Simulation summary

- AgCuAl (P3m1), at a pressure of 6 GPa: r2SCAN density of states within about 0.2 eV of the Fermi level 0.284 states/eV per atom, mean Fermi velocity 9.494 10⁵ m/s
- ThRh$_2$Si$_2$ (I4/mmm): PBEsol+SOC density of states within about 0.2 eV of the Fermi level 0.537 states/eV per atom
- HfTaO$_4$ (Cmmm): PBE density of states within about 0.2 eV of the Fermi level 0.438 states/eV per atom, energy relative to the R-3m structure -139.1 meV/atom
- Ta$_4$Mo$_2$RuCo (R$\bar{3}$m), biaxial ε$_∥$ = +2%, (0001) plane: PBEsol density of states within about 0.2 eV of the Fermi level 0.464 states/eV per atom, spin polarisation near the Fermi level 43.72 %, largest spin moment on one atom 1.041 μB, energy relative to the unstrained cell 14.74 meV/atom, mean in-plane stress, positive in tension 7.690 GPa